Calculated properties

We ran HSE06 on Li3CaAlTe2Se2 (space group Pnma) and found that its computed least direct gap is 3.22 eV.